Calculated properties

| formula | system | theory | remark | transition-state ΔZPE with respect to the free molecule and the bare glass [eV] | ZPE correction to the reaction energy (from the gas-phase molecule and pristine glass) [eV] |
|---|---|---|---|---|---|
| amorphous HfSiO4 | reaction Hf-O + CH3OH → Hf-OCH3 + H-O of one molecule with one Hf-O bond, at one 2.11 Å bond picked as typical, with the attacked Hf bonded to 6 O, and the leaving O to 1 Si and 2 Hf at angles of 92° and 135° to the bond | r²SCAN+rVV10 | a learned potential made the glass; other bonds change too; the attacked bond doesn't fully break | 0.10 | 0.13 |